formula; space group; system; method; remark; result
Ta-V-Mo compound Ta2VMo5; I4/mmm, tetragonal; -; r²SCAN; -; "density of states within about 0.2 eV of the Fermi level 0.509 states/eV per atom; shear modulus (Hill average) 97.33 GPa; Young's modulus (Hill average) 258.2 GPa; elastic constant C11 367.6 GPa; elastic constant C12 220.9 GPa; elastic constant C13 156.6 GPa"
Pu-Ga compound PuGa2; P6/mmm, hexagonal; -; HSE06; doubtful: it relaxed to a cell whose proportions differ from the given one's by over 8%; "density of states within about 0.2 eV of the Fermi level 0.480 states/eV per atom; spin polarisation near the Fermi level -1.51 %; largest spin moment on one atom 5.074 μB"
Ta-Cu-Al compound TaCu2Al5; I4/mmm, tetragonal; at 6 gigapascals; HISS+SOC; -; density of states within about 0.2 eV of the Fermi level 0.241 states/eV per atom
Pt3Se4Te2; Cm, monoclinic; at 4.5 gigapascals; LDA; -; density of states within about 0.2 eV of the Fermi level 0.342 states/eV per atom